Calculated properties

molybdenum beryllium boride MoBeB (I4_1md) | PBEsol, fully quasi-harmonic | direction-averaged CLTE (PBEsol, full QHA, T = 300 K): 6.7 10⁻⁶/K